Calculated properties

amorphous phase of InGaZnO<sub>4</sub> (3 K/ps quench), O atom (bonded to 3 In and 1 Zn; 3.82 Å from the defect) at interstitial H (charge -1; as a hydroxyl; nearest metals In at 2.5 Å, Zn at 2.6 Å, In at 2.6 Å, Ga at 2.8 Å and Zn at 2.8 Å) by LAK on r²SCAN geometries (remark: such values missed their lab check; a learned potential made the glass; it may ionize in a larger cell; metals trap two of the electrons, and in HSE06 such forms are almost never as stable as charge +1) → quadrupole coupling C_Q of ¹⁷O 2.04 MHz